r2SCAN+rVV10 run on TiW(111) [bcc (111)]/Ti(0001) stack finished: work of separation (WoS) = 4.88 J m-2, minimum distance across the interface d_min = 2.49 Å, interfacial contact potential = -0.233 eV
r2SCAN+rVV10 run on Ta(100)/Hf2S(10-12) stack finished: work of separation (WoS) = 4.22 J m-2, minimum distance across the interface d_min = 2.71 Å, interfacial contact potential = -0.0793 eV